DFT results

Within r²SCAN+rVV10, NaInSeS (I2₁2₁2₁) is found to have an average volume of sodium atoms by Bader partitioning of 10.5 Å^3, an average volume of indium atoms by Bader partitioning of 19.8 Å^3, an average volume of selenium atoms by Bader partitioning of 42.2 Å^3 and an average volume of sulfur atoms by Bader partitioning of 37.1 Å^3.
Within r²SCAN, Dy₄FeGa₁₂ (Im-3m) is found to have a 4p orbital population per Ga atom (occupied states) of 2.0 and a normalized first moment of the occupied Ga 4p projected density of states about E_F of -3.42 eV.